Calculated properties

Q: What does DFT-HSE06 give for a pair made of a Ti substitutional on Zr and a Ca substitutional on Zr in baddeleyite (ZrO2) (charge -1, spin 1/2, about C1 symmetry, nucleus: Ca with 7 O at 2.20 to 2.56 Å, part of the defect, 4.54 Å from the atom with the most spin) (remark: this charge is never the stable one; the isotropic part lacks core polarization)?
A: The smallest-magnitude principal value of the ⁴³Ca hyperfine tensor is -2.47 MHz, the intermediate-magnitude principal value of the ⁴³Ca hyperfine tensor is -2.47 MHz and the principal ⁴³Ca hyperfine coupling largest in magnitude is -4.74 MHz.

Task: estimate the DFT-HSE06 result for Be on Ga's site next to Ca on Ga's site in beta-Ga2O3 (C2/m) (charge -1, spin 1/2, on the Ga site with 4 O at a mean 1.84 Å and the Ga site with 6 O at a mean 2.00 Å, about C1 symmetry, nucleus: Ca with 6 O at 2.15 to 2.35 Å, part of the defect, 2.33 Å from the atom with the most spin) (remark: the isotropic part lacks core polarization).
Answer: smallest-magnitude principal value of the ⁴³Ca hyperfine tensor 1.54 MHz, intermediate-magnitude principal value of the ⁴³Ca hyperfine tensor 2.53 MHz and principal ⁴³Ca hyperfine coupling largest in magnitude 2.58 MHz